Simulation summary

At the r2SCAN+rVV10 level, Cs2ZnSnTe4 in I-42m shows a formation energy of -0.80 eV/atom.

At the PBEsol level, SrRh2B2 in #139 shows a formation energy of -0.54 eV/atom.

At the r2SCAN level, InGaSe3S2 in #9 shows a formation energy of -0.49 eV/atom.

According to r2SCAN+rVV10, Sc4Se3S2 in #12 has a formation energy of -2.05 eV/atom.

At the r2SCANh level, Be2GeS4 in #121 shows a formation energy of -0.85 eV/atom.

At the r2SCAN level, Ta2N in #136 shows a formation energy of -0.88 eV/atom. As measured, Ta2N (phase not stated) has a formation enthalpy of -65.2 kcal/mol, or -0.942 eV/atom (298 K).

At the r2SCAN level, Si3As4O12 in #1 shows a formation energy of -2.06 eV/atom.

At the r2SCAN+rVV10 level, Ge3Se2S in #12 shows a formation energy of -0.16 eV/atom.

At the r2SCAN level, Ga2GeB2O8 in P21/c shows a formation energy of -2.17 eV/atom.

According to r2SCAN+U, Bi2CdMnO6 in R3 has a formation energy of -1.49 eV/atom.

According to r2SCAN, HgSnF6 in #148 has a formation energy of -2.30 eV/atom.

At the r2SCAN level, Mg4P6ON12 in #217 shows a formation energy of -1.08 eV/atom.

At the r2SCAN+rVV10 level, Ca4SbBr5 in #141 shows a formation energy of -2.02 eV/atom.

According to r2SCAN, Fe5Co4Al in #160 has a formation energy of -0.24 eV/atom.

According to r2SCAN, Mg2MnIrO6 in R3 has a formation energy of -2.02 eV/atom.

According to rev-vdW-DF2, InGe2Te4 in #166 has a formation energy of -0.14 eV/atom.

At the r2SCAN+rVV10 level, NaW2SbO8 in #5 shows a formation energy of -2.13 eV/atom.

At the r2SCAN+rVV10 level, Li2CuSb in #216 shows a formation energy of -0.47 eV/atom.

According to r2SCAN0, cubic Sc2O3 has a formation energy of -3.95 eV/atom. Experiment gives it a formation enthalpy of -1870 kJ/mol.

According to r2SCAN+U, delafossite CuInO2 in #166 has a formation energy of -1.42 eV/atom.

At the r2SCAN level, SrNi2P2 in #139 shows a formation energy of -0.87 eV/atom.

According to r2SCAN, Ge3SiO8 in Cmmm has a formation energy of -2.07 eV/atom.

According to HSE06, wolframite-type GaTaO4 has a formation energy of -2.53 eV/atom.

According to r2SCAN, Sc2Si4O11 in C2 has a formation energy of -3.26 eV/atom.